Simulation summary

compound & symmetry & case & method & remark & result \\
\hline
R3m InGaZnO$_{4}$ with 11.1% of the Zn atoms replaced by Re (1.4×10²¹ cm⁻³) & - & Ga/Zn layered crystal (distinct Ga and Zn layers), neutral dopant superlattice, pristine r2SCAN lattice constants, dopant site symmetry 1, without spin-orbit coupling & LAK on r²SCAN geometries & not checked against measurements; another form is close in energy, and other methods may prefer it & share of the conduction band edge on Re 15 %; spin splitting of the conduction band edge (minority minus majority) -0.291 eV \\
amorphous InZnO_x (In/Zn = 2/1) & - & Zn atom (bonded to 4 O; 2.42 Å from the defect) at two interstitial H from a split H2 (charge 0; as one H on metal and a hydroxyl; the metals nearest to either H are Zn at 1.6 Å, Zn at 2.4 Å, In at 2.5 Å, Zn at 2.6 Å and In at 2.7 Å) & r²SCAN & not checked against measurements; a learned potential made the glass; with the core hole its sign may differ & initial-state Zn 1s binding-energy shift (relative to its element's mean in the defect-free film) 0.28 eV; initial-state Zn 1s binding-energy shift (relative to the same atom without the defect) 0.02 eV \\
4H-SiC & P6$_{3}$mc & B atom occupying a C lattice site paired with the C vacancy, on two quasi-cubic C lattice sites, total spin moment 0 μB in the +1 charge state and 1 μB in the 0 charge state & HSE06 & - & transition level above valence band (+1/0) 1.95 eV; transition level below conduction band (+1/0) 1.19 eV \\
monoclinic HfO$_{2}$ & P2$_{1}$/c & S atom occupying an O lattice site paired with the Hf vacancy, charge -1, spin 1/2, on the O site with 3 Hf at a mean 2.08 Å, about C1 symmetry, nucleus: O with 2 Hf at 1.96 to 1.98 Å, 2.37 Å from the atom with the most spin & HSE06 & this charge is never the stable one & isotropic ¹⁷O hyperfine coupling a -77.7 MHz; axial ¹⁷O hyperfine coupling b (A∥ = a + 2b) -30.0 MHz; quadrupole coupling eQVzz/h of ¹⁷O -1.93 MHz; field-gradient asymmetry η 0.35; net spin on the atom (in its Voronoi cell) 0.184 electrons; net s spin on the atom (in its PAW sphere) 0.010 electrons \\